Simulation summary

hexagonal YCO₃F (space group P-62m, No. 189) by SevenNet-0 (machine-learned potential) → formation energy -2.7 eV/atom
tetragonal Au₃AgCu₂ (space group P4/mmm, No. 123) by r2SCAN+rVV10 → volume 15 Å³/atom
tetragonal AuInPd₂ (space group P4/mmm, No. 123) by vdW-DF2 (remark: doubtful) → mean Fermi velocity 7.536 10⁵ m/s
orthorhombic K₅H₄Cl (space group Immm, No. 71) by DFT-PBEsol → elastic Debye temperature 290.7 K
Al3InP3As (space group Pmm2) by PET-OMat-S+D3(BJ) (machine-learned potential) → volume 22 Å³/atom
L12 trititanium aluminide by DFT (LDA) → density of states within about 0.2 eV of the Fermi level 0.892 states/eV per atom, mean Fermi velocity 2.476 10⁵ m/s, energy relative to the P63/mmc structure 9.33 meV/atom
orthorhombic TiNb₂CN₂ (space group Amm2, No. 38) by DFT-HSE06 (remark: doubtful: it includes the strain energy of another functional's geometry) → formation energy -0.9 eV/atom
AgPtCu (space group P4/nmm) by EAM (force field) (remark: doubtful: it relaxed to a cell whose proportions differ from the given one's by over 8%) → volume 14 Å³/atom
tetragonal ReAlSn (space group P4/nmm, No. 129) by DFT-PBEsol → elastic constant C44 137.6 GPa, Poisson's ratio (Hill average) 0.228, longitudinal speed of sound in a polycrystal 5.301 km/s, transverse speed of sound in a polycrystal 3.145 km/s, elastic Debye temperature 407.1 K
tetragonal ScGaAlN₃ (space group I4mm, No. 107) by TASK → hole mass (harmonic mean over directions) 0.387 m_e
antifluorite magnesium methanide, +3% biaxial strain in the (001) plane by DFT-PBEsol → volume 14 Å³/atom
orthorhombic LaScGe₂ (space group Amm2, No. 38) by MACE-MPA-0 (machine-learned potential) → formation energy -0.7 eV/atom
CuAu-ordered GaAlN2 (space group P-4m2) by DFT-r2SCAN → volume 11 Å³/atom
Al2Te5 (space group I4/m) by r2SCAN+D4 → volume 32 Å³/atom
BaCaPbBi (space group Pmmm) by PET-OMAD-S (machine-learned potential) → formation energy -0.6 eV/atom
FeCd2 (space group Cmcm) by DFT (LDA) → density of states within about 0.2 eV of the Fermi level 0.595 states/eV per atom, spin polarisation near the Fermi level -45.13 %, largest spin moment on one atom 2.482 μB
hexagonal MgGeS₂ (space group P6₃mc, No. 186) by rVV10 → volume 23 Å³/atom
rhombohedral Sc₂SbSe (space group R-3m, No. 166) by DFT-PBEsol → resistivity at 300 K 32 μΩ cm
rhombohedral MgHg₄S₄Se (space group R3m, No. 160), +0.8% biaxial strain in the (0001) plane by HISS → calculated smallest direct gap 1.179 eV, energy relative to the unstrained cell 1.085 meV/atom, mean in-plane stress, positive in tension 0.854 GPa
rhombohedral GeSn₉ (space group R3m, No. 160), +1.5% biaxial strain in the (0001) plane by DFT-r2SCAN → strain normal to the (0001) plane -0.715 %
trigonal NaTlS (space group P3m1, No. 156) by PBEsol+D3(BJ) → elastic Debye temperature 158.4 K
cubic RuSn (space group Pm-3m, No. 221) by DFT-PBEsol → bulk modulus 193 GPa
tetragonal BiInO₂S (space group P4mm, No. 99) by DFT (LDA) → calculated band gap 1.6 eV
orthorhombic Cs₂AuI (space group Cmcm, No. 63) by PET-MAD-S 1.6 (machine-learned potential) → formation energy -1.1 eV/atom
tetragonal RbKSe (space group P4₂/mmc, No. 131) by MS-B86bl → hole mass (harmonic mean over directions) 2.973 m_e
tetragonal VAu₄ (space group I4/m, No. 87) by BEEF-vdW (remark: not the ground state) → volume 18 Å³/atom
Cd4Se2STe (space group Cmmm) by DFT-r2SCAN (remark: without LO-TO splitting) → highest zone-center phonon 196 cm-1
orthorhombic Ga₄AlSb₅ (space group Imm2, No. 44) by r2SCAN-L → formation energy -0.2 eV/atom
orthorhombic Pb₃Ge₅ (space group Amm2, No. 38), +2.25% biaxial strain in the (010) plane, other dimensions held by SCAN → density of states within about 0.2 eV of the Fermi level 0.218 states/eV per atom
rhombohedral Zr₂GaC (space group R-3m, No. 166) by WC → volume 16 Å³/atom
tetragonal LuScTi₄Co₆ (space group I4/mmm, No. 139) by LDA (VWN) → magnetic moment 0.0 μB/atom
monoclinic Sc₂CuAgSn₂S₆ (space group Cm, No. 8), +1% uniaxial strain along [100] by DFT-HSE06 → calculated band gap 1.5 eV